With r²SCAN, we obtain for SnI2Cl6 (I4/m) (element: Sn) a range of the isomer shifts of ¹¹⁹Sn's sites of 0.00 mm/s and a quadrupole splitting of ¹¹⁹Sn of 1.59 mm/s. With r²SCAN, we obtain for LiCaBO3 (#176) a density of 2.57 g/cm³ and a cohesive energy of 5.90 eV/atom.